An O atom (bonded to 3 In and 1 Ga; 3.05 Å from the defect) at an O vacancy holding one H (charge +1; as H on metal; the missing O was bonded to 1 In, 1 Ga and 1 Zn; nearest metals Ga at 2.0 Å, In at 2.3 Å, Zn at 2.5 Å, Ga at 2.8 Å and Ga at 3.2 Å) in InGaZnO4 (amorphous) was studied in r2SCAN (remark: not checked against measurements; a learned potential made the glass; without the cell's charged background, about 0.2 eV higher per unit of positive charge; with the core hole its sign may differ), where its initial-state ΔBE(O 1s) vs. the O mean in the defect-free film equals 0.17 eV and its initial-state oxygen 1s core-electron binding energy minus that of the same atom without the defect equals 0.18 eV.